Simulation summary

| formula | space group | functional | remark | result |
|---|---|---|---|---|
| SrCu₂Sn | #194 | DFT (LDA) | doubtful: it includes the strain energy of another functional's geometry | formation energy from the elements -0.3 eV per atom |
| In₂BiSbS₄ | #10 | BEEF-vdW | - | density of electronic states g(E) within roughly 0.4 eV on either side of the Fermi level 0.167 states/eV per atom |